{"formula": "MnCu2Al Heusler alloy(110)", "sg": "Fm-3m", "case": "8.3 Å film", "xc": "MACE-MPA-0 (machine-learned potential)", "γ_surf [J m-2]": 1.46}
{"formula": "LiHg2GaTe4", "sg": "I-42m", "xc": "PET-MAD-S 1.6 (machine-learned potential)", "volume [Å³ per atom]": 32.7}
{"formula": "SrWGaO5(110)", "sg": "C2/c", "case": "10.3 Å film", "xc": "r²SCAN", "theoretical energy gap [eV]": 0.00}
{"formula": "HgZnS2", "sg": "Cm", "case": "(010) surface, 9.8 Å film", "xc": "r²SCAN", "theoretical direct gap Eg,dir [eV]": 1.580}